DFT results

r²SCAN+U gives U$_{2}$(C$_{2}$O$_{4}$)F$_{6}$·2H$_{2}$O in C2/c a zz component of the C electric-field-gradient tensor in its principal axis system of 3.61 ×10²¹ V/m² and a carbon electric field gradient (EFG) asymmetry parameter of 0.29.